Calculated properties

r2SCAN+rVV10 run on triclinic At4 La1 (P-1, no. 2) finished: average atomic basin volume of lanthanum from Bader analysis = 23.6 Å3, average atomic basin volume of astatine from Bader analysis = 50.9 Å3
r2SCAN+U run on Sr2CoMoO6 (C2/m) finished: average atomic basin volume of strontium from Bader analysis = 15.8 Å3, average atomic basin volume of cobalt from Bader analysis = 8.6 Å3, average atomic basin volume of molybdenum from Bader analysis = 8.2 Å3, average atomic basin volume of oxygen from Bader analysis = 12.6 Å3
r2SCAN+rVV10 run on tetragonal Fe1 Ge1 K2 Te4 (I-42m, no. 121) finished: average atomic basin volume of potassium from Bader analysis = 21.2 Å3, average atomic basin volume of iron from Bader analysis = 16.0 Å3, average atomic basin volume of germanium from Bader analysis = 20.1 Å3, average atomic basin volume of tellurium from Bader analysis = 43.6 Å3
r2SCAN run on Li3Mn2US6 (C2/m) finished: average atomic basin volume of lithium from Bader analysis = 3.7 Å3, average atomic basin volume of manganese from Bader analysis = 11.4 Å3, average atomic basin volume of uranium from Bader analysis = 17.7 Å3, average atomic basin volume of sulfur from Bader analysis = 27.7 Å3